First-principles data

RPBE run on rhombohedral Na₂TaNbO₆ (R3, No. 146) finished: calculated band gap = 2.58 eV
r2SCAN+rVV10 run on monoclinic GaNbS₂Se₂ (Pm, No. 6), freestanding sheet, layer number N = 1 finished: calculated band gap = 0.27 eV
PBE run on B3 TiC(1 1 0) surface, 10.0 Å thick film finished: calculated band gap = 0.27 eV
WC run on LaAlFe2O6 (R32) finished: calculated band gap = 0.00 eV